DFT results

- MnS$_{2}$O$_{6}$F$_{2}$ (P-3, #147), nanosheet, 1 layer thick: mTASK net moment 0.45 μB per atom
- Pd$_{3}$Ni$_{7}$ (C2/m, #12), (100) face, film 12.7 angstroms in thickness: r²SCAN net moment 0.69 μB per atom
- GdRuSi (P4/nmm, #129), (100) face, film 4.2 angstroms in thickness: r2SCAN+SOC net moment 2.51 μB per atom
- Co$_{4}$PtNi$_{2}$ (R3m, #160), (11-20) face, film 6.4 angstroms in thickness: LDA net moment 1.25 μB per atom
- Co2Ag2CuRu (C2/m): HSE06 net moment 0.99 μB per atom
- SmOBr (P4/nmm, #129): PBEsol+SOC net moment 1.65 μB per atom
- Hf$_{3}$TaFe$_{4}$ (P4/mmm, #123), (110) face, film 4.3 angstroms in thickness: PBEsol net moment 0.30 μB per atom
- V$_{3}$Ru$_{2}$Fe$_{2}$, slab model of the (0001) surface, thickness ≈ 12 Å, indices referred to the ordered cell, Cu substituted for the outermost Fe: PBEsol net moment 0.16 μB per atom
- Fe5Co3Pd2 (P4/mmm), (110) surface, 7.7 Å film: r²SCAN net moment 2.16 μB per atom
- MnFeAu$_{4}$Zn$_{2}$ (P4/mmm, #123): MS2 net moment 0.88 μB per atom
- CoCu$_{2}$ (I4/mmm, #139), (001) face, film 16.5 angstroms in thickness: r²SCAN net moment 0.57 μB per atom
- Cs2IrCl4Br2 (I4/mmm), (101) surface, 11.9 Å film: rMS-RPBEl net moment 0.11 μB per atom
- TiVO$_{4}$ (C222$_{1}$, #20), (110) face, film 4.6 angstroms in thickness: HSEsol net moment 0.17 μB per atom
- Gd2Au2Sn (P4/mbm): WC net moment 2.83 μB per atom
- Ru$_{3}$Co (P6$_{3}$/mmc, #194), (10-10) face, film 9.1 angstroms in thickness: vdW-DF-C09 net moment 0.18 μB per atom
- KGeVCl$_{6}$ (P312, #149): HSE06 net moment 0.22 μB per atom